Calculated properties

* KAlSe2 in I4/mcm: PBE net moment 0.00 μB per atom
* MnCr2O5 in C2/c: r2SCAN+U net moment 0.00 μB per atom
* KSmPdO3 in C2/m: r2SCAN energy of formation -2.19 eV per atom
* CsAgF5 in P4/mmm: r2SCAN energy of formation -1.69 eV per atom